Task: estimate the r2SCAN+rVV10 result for the reaction O-H* + O-Pd(acac)* → (O)2Pd* + Hacac (later ligand exchange; following O-H* + Pd(acac)2 → O-Pd(acac)* + Hacac; the grafted Pd is bonded to one O and one OH of the surface) on a-SiO2 surface with an areal OH density of 4.1 × 10¹⁴ cm⁻² (1.45 nm² supercell) (remark: one patch of a glass that a learned potential made; the initial surface has a lower form).
Answer: highest occupied level of the slab (before the step, relative to vacuum) -5.98 eV and lowest unoccupied level of the slab (before the step, relative to vacuum) -3.28 eV

Task: estimate the r2SCAN+rVV10 result for the etch step (*Ge)2GeF2 + H(g) → (*Ge)GeHF2 + *Ge• (H• breaking the Ge-Ge back bond; once the site has reacted with 1 F2) on fluorine-passivated Ge(100)-2×1 surface with one fluorine atom on each dimer atom (1.28 nm² surface cell) (remark: its k-points omit Γ, so the gap may be too wide).
Answer: highest occupied level of the slab (before the step, relative to vacuum) -7.32 eV and lowest unoccupied level of the slab (before the step, relative to vacuum) -5.96 eV

Q: What does r2SCAN+rVV10 give for the etch step (*Si)(*SiF)SiF2 + F2(g) → (*Si)SiF3 + *SiF2 (F2 breaking the Si-Si chain bond; once the site has reacted with 1 F2) on F-Si(110) surface with each top Si atom singly terminated (1.25 nm² surface cell) (remark: its k-points omit Γ, so the gap may be too wide)?
A: The highest occupied level of the slab (before the step, relative to vacuum) is -7.08 eV and the lowest unoccupied level of the slab (before the step, relative to vacuum) is -5.07 eV.

Task: estimate the r2SCAN+rVV10 result for the etch step (*N)2Si(OH)2 + H2O(g) + H2O(g) → (*N)Si(OH)3 + *NH + H2O(g) (H2O breaking the Si-N back bond, with a second H2O as the proton's relay; once the site has reacted with 1 H2O) on amorphous Si3N4 with 4.3 NH2 and 4.3 NH per nm² (at the Si that starts bonded to O at 1.63, O at 1.66, N at 1.75 and N at 1.79 Å, whose 1.75 Å bond breaks, 1.16 nm² cell) (remark: one patch of a glass that a learned potential made; one site of one small amorphous model; the surface is metastable, as it has a lower form).
Answer: highest occupied level of the slab (before the step, relative to vacuum) -4.94 eV and lowest unoccupied level of the slab (before the step, relative to vacuum) -1.01 eV

Q: What does r2SCAN+rVV10 give for the etch step (*Si)GeH3 + *Ge-H → *Si + *Ge + GeH4(g) (GeH4 leaving, with a neighbour's H; once the site has reacted with 2 H2) on (2×1)-reconstructed Si0.5Ge0.5(100) surface with each dimer atom terminated by one hydrogen atom (Ge site, reactant r(Ge-H) = 1.53, 1.53, 1.54 Å and r(Ge-Si) = 2.40 Å, rupture of the 2.40 Å bond, A_cell = 1.22 nm²) (remark: its k-points omit Γ, so the gap may be too wide; one random arrangement of the alloy)?
A: The highest occupied level of the slab (before the step, relative to vacuum) is -5.11 eV and the lowest unoccupied level of the slab (before the step, relative to vacuum) is -3.30 eV.

Task: estimate the r2SCAN+rVV10 result for the reaction SiH2Cl2(g) → SiH2Cl* + Cl* (dissociative adsorption; SiH2Cl goes to the Al rest atom and Cl to the Al adatom) at an adatom and the nearest rest atom (bare Al and bare Al) on bare AlN(0001) with a (2×2) Al adatom reconstruction (1.00 nm² supercell) (remark: its k-points omit Γ, so the gap may be too wide).
Answer: highest occupied level of the slab (before the step, relative to vacuum) -4.51 eV and lowest unoccupied level of the slab (before the step, relative to vacuum) -3.00 eV

Q: What does r2SCAN+rVV10 give for the etch step (*C)3Si• + NF3(g) → (*C)3SiF + NF2(g) (the dangling bond taking F from NF3) on SiC (4H polytype, (0001) surface, each top Si singly H-terminated) (0.98 nm² surface cell) (remark: on the hexagonally stacked one of this polytype's two terraces)?
A: The highest occupied level of the slab (after the step, with any gaseous product gone, relative to vacuum) is -6.31 eV, the lowest unoccupied level of the slab (after the step, with any gaseous product gone, relative to vacuum) is -3.49 eV and the change in the cell's outward dipole (after the step, with any gaseous product gone, from the surface before the step) is -0.10 e Å.